DFT results

| formula | symmetry | system | theory | remark | result |
|---|---|---|---|---|---|
| Ga vacancy with added 3 H near the interface of amorphous HfO2 on amorphous InGa3Zn2O8 | - | 3.0 angstroms inside the InGa3Zn2O8 (amorphous) from interface 1 | r2SCAN | one site in one model; this method missed its lab check | O-H bond length, charge state 0 0.995 Å; harmonic O–H stretching wavenumber in charge state 0 3122 cm^-1; O-H stretching-mode wavenumber including anharmonicity, charge state 0 2749 cm^-1; O-D stretch frequency in the harmonic approximation, charge state 0 2273 cm^-1; anharmonic O-D stretch wavenumber at charge state 0 2080 cm^-1 |
| F on O's site in amorphous InGaZnO4 of low density (4.75 g/cm³) | - | at an O site originally bonded to Ga at 1.83 Å, Ga at 1.85 Å, Zn at 1.90 Å, Fermi level at the conduction band minimum, against ½F2 and ½O2 | DD-PBE0 | a learned potential made the glass; not checked against measurements; one site in one model | formation energy in charge state +1 0.09 eV; formation energy in charge state -1 -0.28 eV |
| aluminum nitride | P6_3mc | wurtzite phase, under uniaxial compressive stress in the [0001] direction | RPBE | - | true stress in compression at 0.8% strain 2.45 GPa; true stress in compression at 2% strain 5.95 GPa; true stress in compression at 4% strain 11.1 GPa; true stress in compression at 6% strain 15.1 GPa; true stress in compression at 8% strain 17.2 GPa; true stress in compression at 8.8% strain 17.4 GPa |
| indium(III) arsenide | - | Ag atom occupying an In lattice site | r2SCAN+rVV10 | this charge state isn't settled | distance between Ag and its nearest neighbor As in the 0 charge state 2.52 Å; silver displacement from the lattice site in the 0 charge state 0.05 Å |
| α-aluminum oxide | - | C-H pair (C_Al–H_i), charge +1, spin 1/2, about C1 symmetry, nucleus: H with 1 O at 0.98 Å, part of the defect, 2.16 Å from the atom with the most spin | HSE06 | this charge is never the stable one | ¹H isotropic hyperfine coupling constant 0.18 MHz; axial component b of the ¹H hyperfine tensor (with A∥ = a + 2b) 4.01 MHz; ∫(ρ↑ − ρ↓) dV over the atom's Voronoi cell 0.007 electrons |
| TaPt3 | P21/m | r2SCAN structure, axes a < b < c | r2SCAN + Boltzmann transport with a constant mean free path | this method missed its lab check; a component's sign depends on the scattering that is assumed; so anisotropic that a polycrystal's value can lie far from the mean | directional mean of the ordinary Hall coefficient for ωcτ ≪ 1 at 295 K (RH < 0 for electrons) -5.08 ×10⁻¹⁰ m³/C |
| H + Nb system (two neutral atoms in free space) | - | different orbitals for different spins, lowest state found | scalar-relativistic r2SCAN | - | net number of unpaired spins at a separation of 0.6 Å 4; net number of unpaired spins at a separation of 0.7 Å 4; net number of unpaired spins at a separation of 0.8 Å 4; net number of unpaired spins at a separation of 0.9 Å 4; net number of unpaired spins at a separation of 1 Å 4; net number of unpaired spins at a separation of 1.1 Å 4 |
| perovskite-type CaTiO3 | - | (110)-oriented film under -2% biaxial strain, Pnma phase, pseudocubic axes with a ≤ b | PBEsol on r2SCAN+rVV10 geometries | this method missed its lab check | optical dielectric constant along the a axis 6.25; ion-clamped dielectric constant along b 6.25; high-frequency relative permittivity parallel to the c axis 6.29 |